Simulation summary

[r2SCAN meta-GGA] dolomite-type BaB2SnO6, Nb_{Sn} defect, 1/4 substitution: cell length a = 5.087 Å, unit-cell parameter c = 17.27 Å, average distance from the dopant site to its 6 nearest neighbors = 2.045 Å, ΔV/V (per-atom volumes) = -0.219 %
[MACE-MPA-0 (machine-learned potential)] BiIn2Pd8 (P4/mmm), neutral Bi_{Pd} defect (site 1 of 3), 33-atom simulation cell, with respect to the elemental phases: E_form = 0.6 eV